DFT results

crystal; case; theory; remark; result
YGa2/BeTe(001); -; r2SCAN; -; interface energy -0.01 J/m²
cubic InAs(111)A on top of hexagonal MoS2(0001); -; r2SCAN+rVV10; -; "work of separation 0.37 J/m²; shortest distance across 3.21 Å; interface dipole -0.34 eV"
MgTa/amorphous HfSiO4 interface; -; r2SCAN with HSE06 band edges; "a learned potential made the glass; doubtful"; hole barrier 5.031 eV
interstitial oxygen segregated at the NiSi(101)/Si(111) interface; sheet concentration of 1.95×10¹⁴ atoms/cm²; HSE06; "another sort of site lies lower; an idealized interface; the same calculation in r2SCAN failed its lab check"; "electron barrier 0.52 eV; hole barrier 0.64 eV"
CuAl/ZnSe(001); -; r2SCAN; -; interface energy 0.93 J/m²
FeB-type TiB(001) on top of hexagonal HfB2(10-11); -; r2SCAN+rVV10; -; "work of separation 3.80 J/m²; shortest distance across 1.81 Å; contact potential -0.66 eV"
P63/mmc Ti2AlN(0001) on Pbcm CaNb2O4(010); -; r2SCAN+rVV10; -; "shortest distance across 3.54 Å; interface dipole 2.58 eV"
Be/SiGe(110); -; r2SCAN with HSE06 band edges; -; "electron barrier 0.53 eV; hole barrier 0.51 eV"
amorphous Al0.7Mg0.3O1.35 on 4H-SiC; -; r2SCAN with hybrid band edges; "a learned potential made the glass; this method failed a lab check: barrier for electrons"; electron barrier 1.165 eV
Pd(111)–rock salt-structured SrO(001) interface; -; r2SCAN+rVV10; -; spacing 2.53 Å
VNi2/diamond(110); -; r2SCAN with HSE06 band edges; this method failed its lab check; "electron barrier 4.11 eV; hole barrier 1.18 eV"
tetragonal Ba2ZrO4(001)/rhombohedral RbHoS2(0001) heterojunction; -; r2SCAN+rVV10 with HSE06 band edges; 4f levels left out; "valence offset (film less substrate) -2.20 eV; conduction offset (film less substrate) -0.74 eV"